Calculated properties

With r²SCAN, we obtain for ordered HfMo$_{0.5}$W$_{0.5}$O$_{5}$ (Pm) (biaxially strained by -0.5% in the (001) plane) an E$_{strain}$ of 0.877 meV/atom and a ⟨σ$_{∥}$⟩ (tension positive) of -1.889 GPa.
With CHGNet 0.3.0 (machine-learned potential), we obtain for AlB2-type HfB2 (P6/mmm) (+1% uniaxial strain along [0001]) an E$_{strain}$ of 0.732 meV/atom and an applied uniaxial stress (σ > 0 for tension) of 2.318 GPa.
Calculations on Ba$_{2}$ScTaO$_{6}$ (P4/mmm) (-1.5% [001] uniaxial strain, lateral dimensions fixed) with LDA yield an E$_{strain}$ of 3.343 meV/atom and an applied uniaxial stress (σ > 0 for tension) of -4.905 GPa.
With EAM (force field), we obtain for CoPt (P-3m1) (-0.5% biaxial strain in the (0001) plane) an E$_{strain}$ of 0.739 meV/atom and a ⟨σ$_{∥}$⟩ (tension positive) of -1.796 GPa.